Calculated properties

[ωB97M-V/C-PCM//B3LYP-D4] aqueous acid attack by H3O⁺ on cluster-modeled ZrO2 (ZrF3-OZr(OH)3) with hydrolytic Zr-O bond rupture, with 3 extra water molecules treated explicitly, 1 mol L⁻¹ etchant, via hydrolysis (remark: this method missed its lab check; the change with temperature is unreliable; the metal has fewer neighbors than in many solids, so may react far more easily than its film; the metal may hold too few waters; ωB97M-V's barriers on metals are below measured ones; forms with a further bridge, which can be much lower, were left out): log10 of the Eyring rate per bond in s⁻¹ (80 °C, 1 mol/L of etchant) = 4.9, log10 of the Eyring rate per bond in s⁻¹ (160 °C, 1 mol/L of etchant) = 6.6
[r2SCAN-D4/SMD//B3LYP-D4] the aqueous cleavage of the Si-C bond of Si(OH)3-CH2SiH3 (a cluster model of SiC or SiCO) by HF, no further explicit waters, etchant at 1 mol/L, associative path (remark: this method missed its lab check; the change with temperature is unreliable): log10 of the Eyring rate per bond in s⁻¹ (80 °C, 1 mol/L of etchant) = -8.8
[r2SCAN-D4/SMD//B3LYP-D4] reaction of aqueous OH⁻ with Si(SiH3)3-F (a cluster model of Si after halogen etching) that breaks the Si-F bond, 1 further explicit water, etchant at 1 mol/L, associative path (remark: this method missed its lab check; the change with temperature is unreliable; rough, as its top isn't a saddle; with so few waters the separated reactants lie too high, so the etchant seems too reactive): log10 of the Eyring rate per bond in s⁻¹ (80 °C, 1 mol/L of etchant) = 7.5
[ωB97M-V/C-PCM//B3LYP-D4] aqueous acid attack by H3O⁺ on cluster-modeled Sc2O3 (Sc(OH)2(H2O)-OSc(OH)2(H2O)) with hydrolytic Sc-O bond rupture, with 3 extra water molecules treated explicitly, 1 mol L⁻¹ etchant, via hydrolysis (remark: this method missed its lab check; the change with temperature is unreliable; the metal has fewer neighbors than in many solids, so may react far more easily than its film; the metal may hold too few waters; ωB97M-V's barriers on metals are below measured ones; forms with a further bridge, which can be much lower, were left out): log10 of the Eyring rate per bond in s⁻¹ (80 °C, 1 mol/L of etchant) = 0.7, log10 of the Eyring rate per bond in s⁻¹ (160 °C, 1 mol/L of etchant) = 2.5
[LC-ωPBE-D3(BJ)/SMD//B3LYP-D4] the aqueous cleavage of the Si-N bond of Si(NH2)2(OH)-NHSiH3 (a cluster model of silicon nitride) by water (helped by H2PO4⁻), 3 further explicit waters, etchant at 1 mol/L, associative path (remark: this method missed its lab check; the change with temperature is unreliable; probably overstates the barrier, as another protonated group would leave first; ωB97M-V's Si-N barriers are far below those from measured etch rates): log10 of the Eyring rate per bond in s⁻¹ (80 °C, 1 mol/L of etchant) = 5.1, log10 of the Eyring rate per bond in s⁻¹ (160 °C, 1 mol/L of etchant) = 6.4
[r2SCAN-D4/SMD//B3LYP-D4] cleavage by aqueous HCl of the Zr–N bond in a Zr(OH)3-NHZr(OH)3 cluster modeling the oxidized surface of zirconium nitride, pathway with the new ligand coordinating to the metal first, 3 additional explicit waters, preformed etchant complex at 1 mol/L (remark: this method missed its lab check; the change with temperature is unreliable; rough, as its top isn't a saddle; the metal has fewer neighbors than in many solids, so may react far more easily than its film; the metal may hold too few waters; ωB97M-V's barriers on metals are below measured ones; forms with a further bridge, which can be much lower, were left out): log10 of the Eyring rate per bond in s⁻¹ (80 °C, 1 mol/L of preassociated etchant) = 3.8
[PBE0-D3(BJ)/SMD//B3LYP-D4] the aqueous cleavage of the Ga-N bond of GaCl2(H2O)-NH2 (a cluster model of GaN) by HCl, 3 further explicit waters, etchant at 1 mol/L, its parts already together, a path on which the metal first binds the new group (remark: this method missed its lab check; the change with temperature is unreliable; the metal has fewer neighbors than in many solids, so may react far more easily than its film; the metal may hold too few waters; ωB97M-V's barriers on metals are below measured ones): log10 of the Eyring rate per bond in s⁻¹ (80 °C, 1 mol/L of preassociated etchant) = 5.3
[r2SCAN-D4/SMD//B3LYP-D4] HF-promoted aqueous hydrolysis of the Si–H bond in a Si(SiH3)3-H cluster representing silicon, extra explicit waters: 3, etchant: 1 M, mechanism: associative (remark: this method missed its lab check; the change with temperature is unreliable): log10 of the Eyring rate per bond in s⁻¹ (80 °C, 1 mol/L of etchant) = -6.9
[ωB97M-V/C-PCM//B3LYP-D4] nucleophilic cleavage of the Si–O bond in Si(OH)2F-OH by aqueous F⁻, extra explicit waters: 3, etchant: 1 M, mechanism: associative (remark: this method missed its lab check; the change with temperature is unreliable): log10 of the Eyring rate per bond in s⁻¹ (80 °C, 1 mol/L of etchant) = 1.6
[LC-ωPBE-D3(BJ)/SMD//B3LYP-D4] HF-induced splitting of Si(OH)2F-OSi(OH)3 (SiO2 model cluster) at its Si–O bond with H3O⁺ as co-reactant under aqueous conditions, with 3 extra water molecules treated explicitly, 1 mol L⁻¹ preassembled etchant, via an associative pathway (remark: this method missed its lab check; the change with temperature is unreliable): log10 of the Eyring rate per bond in s⁻¹ (80 °C, 1 mol/L of preassociated etchant) = 4.6
[DLPNO-CCSD(T)/CBS//B3LYP-D4 plus ωB97M-V/SMD solvation] Si-Si cleavage reaction between F⁻(aq) and the SiH2(OH)-SiH2OH cluster model of silicon, extra explicit waters: 3, etchant: 1 M, mechanism: associative (remark: this method missed its lab check; the change with temperature is unreliable): log10 of the Eyring rate per bond in s⁻¹ (80 °C, 1 mol/L of etchant) = 0.3
[LC-ωPBE-D3(BJ)/SMD//B3LYP-D4] the aqueous cleavage of the Si-N bond of Si(NH2)3-NH2 (a cluster model of silicon nitride) by water (helped by NH4⁺), 3 further explicit waters, etchant at 1 mol/L, associative path (remark: this method missed its lab check; the change with temperature is unreliable; ωB97M-V's Si-N barriers are far below those from measured etch rates): log10 of the Eyring rate per bond in s⁻¹ (80 °C, 1 mol/L of etchant) = 5.2
[r2SCAN-D4/SMD//B3LYP-D4] the aqueous cleavage of the Si-O bond of Si(OH)3-OSi(OH)F2 (a cluster model of SiO2) by water, 3 further explicit waters, in pure water, associative path (remark: this method missed its lab check; the change with temperature is unreliable): log10 of the Eyring rate per bond in s⁻¹ (80 °C, in pure water) = 3.0, log10 of the Eyring rate per bond in s⁻¹ (160 °C, in pure water) = 2.9
[ωB97M-V/C-PCM//B3LYP-D4] aqueous-phase reaction of H2O with SiH2(OH)-SiH(SiH3)2 (Si cluster model) that breaks the Si-Si bond, direct mechanism in pure water, no adduct, 3 extra explicit H2O (remark: this method missed its lab check; the change with temperature is unreliable): log10 of the Eyring rate per bond in s⁻¹ (80 °C, in pure water) = -2.0, log10 of the Eyring rate per bond in s⁻¹ (160 °C, in pure water) = -0.8
[r2SCAN-D4/SMD//B3LYP-D4] aqueous cleavage of the Ge-Ge bond of GeH2(GeH3)-GeH3 (a cluster model of germanium) by HF with acetic acid, 3 more waters included explicitly, 1 mol dm⁻³ etchant with its components already associated, proceeds directly with no adduct (remark: this method missed its lab check; the change with temperature is unreliable; ωB97M-V's barriers for Ge and SiGe are far above those from measured etch rates): log10 of the Eyring rate per bond in s⁻¹ (80 °C, 1 mol/L of preassociated etchant) = -11.1
[LC-ωPBE-D3(BJ)/SMD//B3LYP-D4] aqueous-phase reaction of H2O with Si(SiH3)(OH)F-SiH3 (Si cluster model) that breaks the Si-Si bond, in neat water with 3 additional explicit waters, associative route (remark: this method missed its lab check; the change with temperature is unreliable): log10 of the Eyring rate per bond in s⁻¹ (80 °C, in pure water) = -2.5, log10 of the Eyring rate per bond in s⁻¹ (160 °C, in pure water) = -1.3
[PBE0-D3(BJ)/SMD//B3LYP-D4] the aqueous cleavage of the Si-O bond of Si(NHSiH3)(OSiH3)(OH)-OSiH3 (a cluster model of silicon oxynitride) by HF2⁻, 3 further explicit waters, etchant at 1 mol/L, associative path (remark: this method missed its lab check; the change with temperature is unreliable): log10 of the Eyring rate per bond in s⁻¹ (80 °C, 1 mol/L of etchant) = 3.7
[LC-ωPBE-D3(BJ)/SMD//B3LYP-D4] the aqueous cleavage of the Hf-N bond of Hf(OH)3-NH2 (a cluster model of the oxidised surface of a nitride of Hf) by acid hydrolysis with H3O⁺, 3 further explicit waters, etchant at 1 mol/L, hydrolysis (remark: this method missed its lab check; the change with temperature is unreliable; the metal has fewer neighbors than in many solids, so may react far more easily than its film; the metal may hold too few waters; ωB97M-V's barriers on metals are below measured ones): log10 of the Eyring rate per bond in s⁻¹ (80 °C, 1 mol/L of etchant) = 5.1, log10 of the Eyring rate per bond in s⁻¹ (160 °C, 1 mol/L of etchant) = 6.6
[r2SCAN-D4/SMD//B3LYP-D4] splitting of SiF3–CH3 (a cluster mimicking low-k organosilica) at the Si–C bond by HF under aqueous conditions, extra explicit waters: 4, etchant: 1 M, mechanism: associative (remark: this method missed its lab check; the change with temperature is unreliable): log10 of the Eyring rate per bond in s⁻¹ (80 °C, 1 mol/L of etchant) = -7.1
[LC-ωPBE-D3(BJ)/SMD//B3LYP-D4] the aqueous cleavage of the Si-O bond of Si(OH)3-OAl(OH)2(H2O) (a cluster model of a silicate of Al) by OH⁻, 3 further explicit waters, etchant at 1 mol/L, associative path (remark: this method missed its lab check; the change with temperature is unreliable; the metal has fewer neighbors than in many solids, so may react far more easily than its film; the metal may hold too few waters; forms with a further bridge, which can be much lower, were left out): log10 of the Eyring rate per bond in s⁻¹ (80 °C, 1 mol/L of etchant) = -3.6
[PBE0-D3(BJ)/SMD//B3LYP-D4] HF-induced splitting of NbO(OH)2-ONbO(OH)2 (Nb2O5 model cluster) at its Nb–O bond with H3O⁺ as co-reactant under aqueous conditions, pathway with the new ligand coordinating to the metal first, 3 additional explicit waters, preformed etchant complex at 1 mol/L (remark: this method missed its lab check; the change with temperature is unreliable; the metal has fewer neighbors than in many solids, so may react far more easily than its film; the metal may hold too few waters; ωB97M-V's barriers on metals are below measured ones; forms with a further bridge, which can be much lower, were left out): log10 of the Eyring rate per bond in s⁻¹ (80 °C, 1 mol/L of preassociated etchant) = 8.6
[PBE0-D3(BJ)/SMD//B3LYP-D4] HF-induced splitting of Si(OSiH3)(OH)F-OSiH3 (SiO2 model cluster) at its Si–O bond with H3O⁺ as co-reactant under aqueous conditions, with 3 extra water molecules treated explicitly, 1 mol L⁻¹ preassembled etchant, via an associative pathway (remark: this method missed its lab check; the change with temperature is unreliable): log10 of the Eyring rate per bond in s⁻¹ (80 °C, 1 mol/L of preassociated etchant) = 2.3
[ωB97M-V/C-PCM//B3LYP-D4] silicon nitride wet-etch step in which water, aided by HF, cleaves the Si-N bond of the model cluster Si(NH2)3-NH2 in aqueous solution, extra explicit waters: 3, etchant: 1 M, mechanism: associative (remark: this method missed its lab check; the change with temperature is unreliable; ωB97M-V's Si-N barriers are far below those from measured etch rates): log10 of the Eyring rate per bond in s⁻¹ (80 °C, 1 mol/L of etchant) = 2.7
[r2SCAN-D4/SMD//B3LYP-D4] splitting of Si(CH3)(OH)2–OSiH3 (a cluster mimicking low-k organosilica) at the Si–O bond by H2SO4 under aqueous conditions, with 3 extra water molecules treated explicitly, 1 mol L⁻¹ preassembled etchant, via an associative pathway (remark: this method missed its lab check; the change with temperature is unreliable): log10 of the Eyring rate per bond in s⁻¹ (80 °C, 1 mol/L of preassociated etchant) = -0.3, log10 of the Eyring rate per bond in s⁻¹ (160 °C, 1 mol/L of preassociated etchant) = 0.3